Sc6WO12 (R-3) was studied in PBEsol (remark: doubtful), where its electron band mass equals 4.04 m_e.
SbNO (Cc) was studied in mTASK, where its electron band mass equals 0.63 m_e.